[RPBE on rescaled r²SCAN geometries] elemental ruthenium in P6_3/mmc, #194, argon interstitial, most favorable site, Ar coordination: 4 Ru, reference state: Ar(g) (remark: not checked against measurements; the small cell strains the interstitial, raising its energy): solution energy (without zero-point energy) = 14.04 eV, solution energy (with zero-point energy from r2SCAN) = 14.12 eV